Calculated properties

Li4Ca(BO3)2 [Pnnm] by r2SCAN meta-GGA → n-type DOS effective mass 0.65 m_0, effective density of states for electrons at T = 300 K 1.3e+19 per cm³, energy separation between the two lowest conduction bands 0.74 eV, hole mass 14 m_0, DOS effective mass m*_DOS (holes) 20 m_0, hole effective density of states (Nv) at 300 K 2.3e+21 per cm³
Rb4Ce3S8 [R-3m, No. 166] by r²SCAN+rVV10 → n-type DOS effective mass 39 m_0, effective density of states for electrons at T = 300 K 6e+21 per cm³, energy separation between the two lowest conduction bands 0.00 eV, hole mass 2.2 m_0, DOS effective mass m*_DOS (holes) 6.4 m_0, hole effective density of states (Nv) at 300 K 4.1e+20 per cm³